Simulation summary

- ordered Sc0.5Ga0.5N (R-3m): SCAN volume 10 Å³/atom
- TiNbC2 (titanium niobium carbide) (P4/mmm), at 1.5 GPa: PBE density of states within about 0.2 eV of the Fermi level 0.324 states/eV per atom, mean Fermi velocity 6.225 10⁵ m/s
- TiGeS2Se2, two-dimensional (2D) nanosheet, on the lattice of SnGeS2Se2: MS2 (remark: doubtful) density of states within about 0.2 eV of the Fermi level 0.231 states/eV per atom
- TiPb2S6 (titanium lead sulfide) (P-3m1), +0.75% biaxial strain in the (0001) plane: PBE+D3(BJ) strain normal to the (0001) plane -0.859 %
- stishovite (SiO2) (P42/mnm): PBE (remark: doubtful: it includes the strain energy of another functional's geometry) energy relative to the anatase structure -47.18 meV/atom
- ordered In0.5Ga0.5Se (P-3m1): GW (G₀W₀@PBE) calculated smallest direct gap 1.165 eV
- intermetallic SrCuPt (Imma): PBE formation energy -0.5 eV/atom
- FeCoB2 (iron cobalt boride) (P21/m): MACE-MPA-0 (machine-learned potential) (remark: without LO-TO splitting) highest zone-center phonon 703 cm-1
- Zr4Al2CN (P-3m1), +1.2% biaxial strain in the (0001) plane: PBEsol volume 17 Å³/atom
- Ta3VS10 (P4mm), at 4 GPa: r2SCAN (remark: doubtful) largest spin moment on one atom 1.046 μB
- SrAl2TiO6 (strontium aluminum titanium oxide) (Imm2): HSE06 calculated band gap 3.7 eV
- Hf4CN3 (Pm-3m), +0.5% biaxial strain in the (001) plane: r2SCAN density 13.51 g/cm³, mean distance to the nearest neighbour 2.266 Å, shortest distance from N to its first shell of neighbours 2.266 Å, longest distance from N to its first shell of neighbours 2.282 Å, strain normal to the (001) plane -0.205 %
- TiO2-II (Pbcn), +2% uniaxial strain along [010]: PBEsol longest distance from O to its first shell of neighbours 2.107 Å, mean transverse strain -0.606 %
- AlV2O4 (aluminum vanadium oxide) (Fd-3m), started as Imma: LDA (remark: not the ground state) density of states within about 0.4 eV of the Fermi level 0.592 states/eV per atom
- ZnCl2, sheet, +2% biaxial strain in its plane: PBE+D3(BJ) calculated band gap 4.5 eV
- K3HI2 (P4/mmm): PET-OMat-S+D3(BJ) (machine-learned potential) (remark: without LO-TO splitting) highest zone-center phonon 632 cm-1